Simulation summary

transition-state theory on rev-vdW-DF2//r2SCAN+rVV10 gives dicarbonyl(cyclopentadienyl)cobalt adsorbed on a-HfO2 (6.7 OH/nm²) (1.19 nm² supercell, gas pressure 10 Pa) (remark: not checked against measurements; one patch of a glass that a learned potential made) a log10 of the equilibrium fractional coverage by the intact molecule, ignoring reactions (250 °C) of -7.1.
transition-state theory on rev-vdW-DF2//r2SCAN+rVV10 gives the reaction Cl* + MoO2Cl2 → MoO2Cl3* (bound by one of its O in the place of that Cl) on Cu(100), with half a layer of Cl in fourfold hollows (c(2×2)) (1.01 nm² cell, gas at 10 Pa) (remark: this method missed its lab check on sticking probabilities; a higher saddle may lie on the way; the product can fall back, so it assumes a further step that takes 1 s; the product is barely a minimum; the saddle may be that of another motion; with estimated vibrations) a log10 of the net rate per site in s⁻¹, ignoring competing reactions (150 °C) of -19.4, a log10 of the net rate per site in s⁻¹, ignoring competing reactions (250 °C) of -18.1, a log10 of the net rate per site in s⁻¹, ignoring competing reactions (350 °C) of -17.1 and a log10 of the net rate per site in s⁻¹, ignoring competing reactions (450 °C) of -16.5.
r2SCAN+rVV10 predicts that the reaction Hf(NMe2)4 → C8H23HfN4* + H* (by C-H scission; Hf(NMe2)4 = tetrakis(dimethylamido)hafnium) at a full inhibitor layer of diethyl disulfide (bound by Et2S2 → 2 C2H5S*; 2.7 per nm²), less one molecule per cell, on pristine W(110) (supercell area of 1.48 nm²) (remark: an unconfirmed saddle) has a reacting C-H distance at the transition state of 1.57 Å, a reacting H-W distance at the transition state of 1.82 Å and a reacting C-W distance at the transition state of 2.51 Å.
transition-state theory on r2SCAN+rVV10 predicts that tricarbonyl(trimethylenemethane)ruthenium adsorbed on a full inhibitor layer of 1,3-dimethylimidazol-2-ylidene (bound by IMe → C5H7N2* + ½ H2; 3.4 per nm²) on bare TiN(100) (1.78 nm² cell, gas at 10 Pa) (remark: not checked against measurements; its electronic state is in doubt; with estimated vibrations) has a log10 of the equilibrium fractional coverage by the intact molecule, ignoring reactions (250 °C) of -7.5.
rev-vdW-DF2//r2SCAN+rVV10 gives tricarbonyl(trimethylenemethane)ruthenium adsorbed on a full inhibitor layer of (tert-butyl)(dimethylamino)dimethylsilane (bound by SiMe2(tBu)(NMe2) + H* → SiC6H15* + C2H7N; 0.7 per nm²) on SiOCH, modeled as methylated amorphous SiO2 with 2.8 Si-CH3 and 1.4 OH per nm² (supercell area of 1.45 nm²) (remark: not checked against measurements; one patch of a glass that a learned potential made; the slab may have a lower form) a molecular adsorption energy (negative if bound) of -0.52 eV.
transition-state theory on optB88-vdW//r2SCAN+rVV10 predicts that H2 adsorbed on β-Si3N4(0001) with 6.0 OH and 6.0 NH per nm², carrying the product of O-H* + Ru(EtCp)(NC4H4) → O-Ru(EtCp)* + pyrrole (supercell area of 1.50 nm²) (remark: not checked against measurements; the slab has a lower form) has a Arrhenius activation energy of molecular desorption (250 °C) of 0.42 eV, a log10 of the rate constant of molecular desorption in s⁻¹ (150 °C) of 10.3, a log10 of the rate constant of molecular desorption in s⁻¹ (250 °C) of 11.2, a log10 of the rate constant of molecular desorption in s⁻¹ (350 °C) of 11.9 and a log10 of the rate constant of molecular desorption in s⁻¹ (450 °C) of 12.3.
r2SCAN+rVV10 gives the reaction MoO2Cl2 → MoO2Cl* + Cl* at a full inhibitor layer of (dimethylamino)trimethylsilane (bound by SiMe3(NMe2) → SiC3H9* + C2H6N*; 1.1 per nm²) on Ru(0001), with a quarter layer of O in hcp hollows (2×2) (1.76 nm² cell) (remark: not checked against measurements) a reaction energy (from the separated reactants to the adsorbed products) of -2.94 eV.